Computed values

compound	case	theory	remark	+2/+1 trap level above the valence band edge of amorphous InGaZnO4 [eV]	+1/0 trap level above the valence band edge of amorphous InGaZnO4 [eV]
O vacancy with added NH near the interface of amorphous SiO2 on amorphous InGaZnO4	5.6 angstroms inside the SiO2 (amorphous) from interface 1	HSE06 hybrid DFT	one site in one model; this method missed its lab check	0.84	1.34